PBEsol on HSE06 geometries gives the Cu-Zn pair (Cu<sub>i</sub>–Zn<sub>Si</sub>) in diamond cubic elemental silicon (charge 0, spin 1/2, about Cs symmetry, nucleus: Si with 4 Si at 2.35 to 2.36 Å, 3.81 Å from the atom with the most spin, mean of 2 alike) (remark: the isotropic part lacks core polarization) an isotropic ²⁹Si hyperfine coupling a of -4.88 MHz and an axial ²⁹Si hyperfine coupling b (A∥ = a + 2b) of -2.15 MHz.
DD-PBE0 on HSE06 geometries predicts that interstitial Ta in 4H-SiC in P63mc (4H polytype, charge 0, spin 1/2, about C3v symmetry, nucleus: Si with 4 C at 1.86 to 1.88 Å, 4.98 Å from the atom with the most spin, mean of 3 alike) (remark: the isotropic part lacks core polarization) has an isotropic ²⁹Si hyperfine coupling a of -10.2 MHz and an axial ²⁹Si hyperfine coupling b (A∥ = a + 2b) of -0.45 MHz.
DD-PBE0 on HSE06 geometries gives the N-N pair (NO–NO) in low quartz (silicon(IV) oxide) (charge -1, spin 1/2, about C1 symmetry, nucleus: Si with 1 N at 1.63 Å and 3 O at 1.64 to 1.65 Å, 3.56 Å from the atom with the most spin) (remark: HSE06, which gave the structure, may spread the hole too far; the isotropic part lacks core polarization) an isotropic ²⁹Si hyperfine coupling a of 13.8 MHz and an axial ²⁹Si hyperfine coupling b (A∥ = a + 2b) of -1.67 MHz.